{"formula": "monoclinic hafnium oxide", "case": "defect pair of hydrogen at an interstitial site and carbon incorporated on the oxygen sublattice, on the O site with 3 Hf neighbours at a mean 2.08 Å, net spin 0 μB at charge +1 and 1 μB at charge 0", "xc": "HSE06", "remark": "it has rearranged away from the named sites; one charge is never the lowest (negative U)", "ΔQ (+1/0) [amu^½ Å]": 5.83, "maximum displacement of any atom between the q = +1 and q = 0 geometries [Å]": 0.80}